Computed values

Crystal & Functional & Remark & Result \\
\hline
amorphous Zr41Ca27Hf23Cu9 & r2SCAN meta-GGA & a learned potential made the glass; the alloy has partly unmixed; this method failed its lab check & total thermal conductivity λ at T = 100 K 1.53 W/m·K; total thermal conductivity λ at T = 150 K 2.16 W/m·K; total thermal conductivity λ at T = 200 K 2.76 W/m·K; total thermal conductivity λ at T = 250 K 3.37 W/m·K; total thermal conductivity λ at T = 400 K 5.22 W/m·K; total thermal conductivity λ at T = 500 K 6.50 W/m·K \\
Si77N17O6 glass (ρ = 2.220 g/cm³) & r2SCAN+rVV10 & a learned potential made the glass & E 107.170 GPa; mean coordination number ⟨r⟩ 3.623; mean bond length 2.167 angstrom; energy of formation from the elements -0.297 eV/atom; mean normal stress (positive in compression) -3.925 GPa \\
Ta0.45Si0.37Mg0.18O1.34N0.47 glass & a learned potential & - & ρ_mass 5.303 g/cm3; atom density 72.234 atoms/nm³; mean cation coordination number 4.742 \\
amorphous Bi63Pb37 oxide & r2SCAN+rVV10 & a learned potential made the glass & minimum thermal conductivity κ_min at 300 K from the Cahill model 0.35 W/m·K; high-T Cahill-Watson-Pohl minimum thermal conductivity 0.36 W/m·K; compressional wave velocity 2.24 km s⁻¹; transverse sound velocity 1.24 km s⁻¹ \\